Simulation summary

- La3AlTe6 (space group Cmc21): HSE06 hybrid DFT optical dielectric constant 7.62, refractive index n 2.76, birefringence 0.070, reflectance in the transparent region below the gap 0.219, high-frequency polarizability α∞ 58.8 Å³ per formula unit